First-principles data

Ti₃Te₂ in No. 139
functional: vdW-DF3-opt2
interlayer slip barrier per unit area: 7.05 meV/Å²
interlayer sliding barrier (at the harder gap if there are two): 7.05 meV/Å²

Ta2VSe6 in C2/m
functional: r2SCAN+rVV10
interlayer slip barrier per unit area: 2.52 meV/Å²
interlayer sliding barrier (at the harder gap if there are two): 2.52 meV/Å²

MnMoTeO₆ in No. 18
functional: r2SCAN+U+rVV10
interlayer slip barrier per unit area: 23.29 meV/Å²

CrHf₃S₈ in No. 166
functional: r2SCAN+rVV10
interlayer slip barrier per unit area: 2.66 meV/Å²
interlayer sliding barrier (at the harder gap if there are two): 2.66 meV/Å²